Crystal & Space group & System & Functional & Remark & A_iso(¹³⁹La) [MHz] & Anisotropic HF constant b of ¹³⁹La (defined by A∥ = a + 2b) [MHz] \\
\hline
hexagonal lanthanum oxide & P-3m1, #164 & hafnium–oxygen defect pair (Hf_La–O_i), charge +2, spin 1/2, about C1 symmetry, nucleus: La with 7 O at 2.35 to 2.75 Å, 2.75 Å from the atom with the most spin & HSE06 & the isotropic part lacks core polarization & -24.3 & -1.42 \\